First-principles data

Calculations on W4TeS3Se4 [Pm] with rev-vdW-DF2 yield an enthalpy of mixing ΔH<sub>mix</sub> from the Pm end members WSSe and WTeSe of 1.936 meV/atom.